Simulation summary

At the HSE06 hybrid DFT level, trigonal InSnSb in P3m1, trigonal shows a volume of 29.3 Å³ per atom.
At the r2SCAN meta-GGA level, rhombohedral Sc2GeSe in R-3m, rhombohedral (on the lattice of Sc2GeS) shows a mean distance to the nearest neighbour of 2.671 Å and a mean distance from the Se site to its 6 nearest neighbours of 2.731 Å.
At the DSH level, orthorhombic Li2SnO3 in Cmmm, orthorhombic (-1.2% uniaxial strain along [100]) shows a computed smallest direct gap of 6.104 eV.
According to r2SCAN+D3(BJ)-ATM, rhombohedral BaCaBiSbO6 in R3, rhombohedral has a mean electronic relative permittivity of 4.732, a long-wavelength refractive index (mean over directions) of 2.175 and a birefringence (extraordinary less ordinary index) of -0.083.